Calculated properties

compound	space group	system	method	result
NaTiSe4	P21/c	+3% biaxial strain in the (010) plane, other dimensions held	DFT-HSE06	calculated Eg^dir 1.903 eV; strain energy per atom 8.101 meV/atom; average in-plane stress (tensile positive) 1.592 GPa
Cs2KRbS6	Cm	-	SCAN	calculated Eg^dir 1.818 eV